Simulation summary

Calculations on Mn on Ga's site next to O on N's site in wurtzite GaN (space group P63mc) (charge 0, spin 5/2, about Cs symmetry) with DD-PBE0 on HSE06 geometries yield a net spin on all the Ga atoms of 0.10 electrons, a net spin on all the Mn atoms of 4.55 electrons, a net spin on all the N atoms of 0.28 electrons and a net spin on all the O atoms of 0.07 electrons.